* Fe2Zr3Si4 (C2/m), (010) face, 7.8 Å film: GGA-PBEsol electronic density of states near the Fermi level (within about 0.2 eV) 0.699 states/eV per atom, spin polarization ratio near the Fermi energy -16.52 %, largest single-site spin moment (m_max) 1.885 Bohr magnetons
* ordered Ba1.5Sr1.5GeO (R-3m): MACE-MPA-0 (machine-learned potential) formation enthalpy -1.37 eV atom⁻¹
* LaAgSeTe (P21/c), Co incorporated on the Ag sublattice, 25% Co: mTASK total spin moment per cell 2 Bohr magnetons, largest single-site spin moment (m_max) 2.034 Bohr magnetons
* ordered W0.6Mo0.4S1.4Se0.6 (Cm): r²SCAN+D3(BJ) cell volume per atom 18.7 A^3/atom
* ordered Hf0.5Ti0.5B2 (I-4m2): r²SCAN lattice parameter a 3.203 Å, cell parameter along the c axis 10.76 Å
* Au6CuAl2 (Fmmm), (001) surface, 12.4 Å film: HSE06 work function φ 4.76 eV
* TaRuRhGe (I-4m2), (100) face, 6.0 Å film: HSE12s+SOC electronic density of states near the Fermi level (within about 0.2 eV) 0.562 states/eV per atom
* Mg3Sc3Pd2Au, film with its surfaces parallel to the (10-10) planes, about 12 Å thick (on the ordered crystal's own axes), with Ca for the outermost Mg: vdW-DF-cx work function φ 2.25 eV
* Sr2CdO3 (Imm2): GGA-PBEsol lattice parameter a 3.556 Å, unit-cell parameter b 14.73 Å, cell parameter along the c axis 3.556 Å
* Hf3RhAu2Al3 (P-62m): GGA-PBEsol lowest ω_opt(Γ) (< 0 if imaginary) 94.57 cm-1
* Pt7Cu5 (Pmm2): GGA-PBEsol electronic density of states near the Fermi level (within about 0.4 eV) 0.765 states/eV per atom
* Ta4Mo3 (C2/m), (100) face, 10.1 Å film: WC work function φ 3.79 eV
* ordered Mg0.5Zn1.5LaIn2 (P-4m2), neutral vacancy on the In sublattice (site 1 of 3), 30-atom cell, from the pure elements: HSE06 (remark: doubtful: it includes the strain energy of another functional's geometry) energy of formation 1.56 eV
* Sr5S4Se (C2/m): TM directionally averaged hole effective mass (harmonic mean) 0.541 m_e
* Ga6P2AsSb3 (P3m1), neutral vacancy on the Ga sublattice (next to 3 As and 1 Sb), 36-atom cell, from the pure elements: GGA-PBEsol energy of formation 2.43 eV
* Ga2BN3 (Imm2), neutral vacancy on the N sublattice (next to 1 B), 30-atom cell: r²SCAN largest single-site spin moment (m_max) 0.222 Bohr magnetons